Calculated properties

AgC3N2H6S (space group No. 2), O_N defect, 2i site at (0.4, 0.26, 0.93), in equilibrium with the host's decomposition products by r2SCAN+rVV10 with HSE06 band edges (remark: further charges may be stable) → formation energy with Fermi level at valence band top (charge +1) -0.43 eV, formation energy with Fermi level at valence band top (charge 0) 1.82 eV, formation energy with Fermi level at valence band top (charge -1) 4.04 eV